{"compound": "NaSrBiSe3", "space_group": "P2_1/m, monoclinic", "method": "r2SCAN+SOC", "spin-orbit-induced spin splitting in the valence band [meV]": 0.00, "VB spin-splitting coefficient α [eV Å]": 0.00, "conduction band spin-splitting energy [meV]": 0.00, "spin-splitting strength α in the conduction band [eV Å]": 0.00}
{"compound": "C9H17NO6", "space_group": "P2_1, monoclinic", "method": "r2SCAN+SOC", "spin-orbit-induced spin splitting in the valence band [meV]": 0.00, "conduction band spin-splitting energy [meV]": 0.00}
{"compound": "Rb3Tl3SrBr8", "space_group": "R-3m, rhombohedral", "method": "r2SCAN+SOC", "spin-orbit-induced spin splitting in the valence band [meV]": 0.00, "VB spin-splitting coefficient α [eV Å]": 0.00, "conduction band spin-splitting energy [meV]": 0.00, "spin-splitting strength α in the conduction band [eV Å]": 0.00}
{"compound": "ICl2", "space_group": "P1, triclinic", "method": "r2SCAN+SOC", "spin-orbit-induced spin splitting in the valence band [meV]": 87, "conduction band spin-splitting energy [meV]": 110, "spin-splitting strength α in the conduction band [eV Å]": 0.61}
{"compound": "disodium sulfate-II", "method": "r2SCAN+SOC", "spin-orbit-induced spin splitting in the valence band [meV]": 0.00, "VB spin-splitting coefficient α [eV Å]": 0.00, "conduction band spin-splitting energy [meV]": 0.00, "spin-splitting strength α in the conduction band [eV Å]": 0.00}
{"compound": "RaGeN2", "space_group": "Cmce, orthorhombic", "method": "r2SCAN+SOC", "spin-orbit-induced spin splitting in the valence band [meV]": 0.00, "VB spin-splitting coefficient α [eV Å]": 0.00, "conduction band spin-splitting energy [meV]": 0.00, "spin-splitting strength α in the conduction band [eV Å]": 0.00}
{"compound": "Cs4RbReO6", "space_group": "C2/m, monoclinic", "method": "r2SCAN+SOC", "spin-orbit-induced spin splitting in the valence band [meV]": 0.00, "VB spin-splitting coefficient α [eV Å]": 0.00, "conduction band spin-splitting energy [meV]": 0.00, "spin-splitting strength α in the conduction band [eV Å]": 0.00}
{"compound": "NaLu(SeO4)2", "space_group": "C2/m, monoclinic", "method": "r2SCAN+SOC", "spin-orbit-induced spin splitting in the valence band [meV]": 0.00, "VB spin-splitting coefficient α [eV Å]": 0.00, "conduction band spin-splitting energy [meV]": 0.00, "spin-splitting strength α in the conduction band [eV Å]": 0.00}
{"compound": "Na2PbHfTe4", "space_group": "P2/m, monoclinic", "method": "r2SCAN+SOC", "spin-orbit-induced spin splitting in the valence band [meV]": 0.00, "VB spin-splitting coefficient α [eV Å]": 0.00, "conduction band spin-splitting energy [meV]": 0.00, "spin-splitting strength α in the conduction band [eV Å]": 0.00}
{"compound": "C7H5BrN2S", "space_group": "P-1, triclinic", "method": "r2SCAN+SOC", "spin-orbit-induced spin splitting in the valence band [meV]": 0.00, "VB spin-splitting coefficient α [eV Å]": 0.00, "conduction band spin-splitting energy [meV]": 0.00, "spin-splitting strength α in the conduction band [eV Å]": 0.00}
{"compound": "YInTeS", "space_group": "R3m, rhombohedral", "method": "r2SCAN+SOC", "spin-orbit-induced spin splitting in the valence band [meV]": 0.00, "VB spin-splitting coefficient α [eV Å]": 0.13, "conduction band spin-splitting energy [meV]": 32}
{"compound": "TaC2H6TeCl5", "space_group": "Cmc21", "method": "r2SCAN+SOC", "spin-orbit-induced spin splitting in the valence band [meV]": 8, "VB spin-splitting coefficient α [eV Å]": 0.20, "conduction band spin-splitting energy [meV]": 4}